First-principles data

IrSi$_3$Y (I4mm, tetragonal), (101) slab, Y termination above Si and, on the other side, Si termination above Si and Ir | r2SCAN meta-GGA | mean surface energy: 1.37 J/m² | mean tensile surface stress averaged over directions: 1.5 N/m
Cl$_6$Cs$_2$LuRb (Fm$\bar{3}$m, cubic) | r2SCAN+rVV10 | formation energy: -2.50 eV per atom
CaO$_4$Sr$_3$ (Cmmm, orthorhombic), substitutional Li impurity at the Ca site, at the allowed chemical potentials that minimize its formation energy | r2SCAN with HSE06 band edges | formation energy with Fermi level at valence band top (charge +2): 1.34 eV | formation energy with Fermi level at valence band top (charge 0): 1.70 eV | formation energy with Fermi level at valence band top (charge -1): 2.62 eV
Fe5Al4Si (P4/mmm), (001) surface, ending in Al over Fe, Al and Fe | r2SCAN meta-GGA | work function: 4.29 eV
Ti2.5V1.5O7 (P1), random alloy | r2SCAN+U | volume: 10.6 Å³ per atom
Mg$_3$BN$_3$ (magnesium boronitride) (P6$_3$/mmc, hexagonal), B on the N site, reduced coordinates (0, 0, 0.08), position 4e | r2SCAN with HSE06 band edges (remark: further charges may be stable) | transition level above valence band (-1/-2): 2.50 eV | transition level below conduction band (-1/-2): 0.04 eV
Cd$_{4}$Te$_{2}$SeS (#121), F replacing Se, at the allowed chemical potentials that minimize its formation energy | r2SCAN+rVV10 with HSE06 band edges | formation energy with Fermi level at valence band top (charge +1): 0.18 eV | formation energy with Fermi level at valence band top (charge -1): 2.66 eV
PdAs$_2$O$_6$ (palladium(II) metaarsenate) (P$\bar{3}$1m, trigonal), (0001) slab, a half-occupied layer of Pd termination above 3 O, from the bulk band edges | r2SCAN meta-GGA | ionization potential: 6.04 eV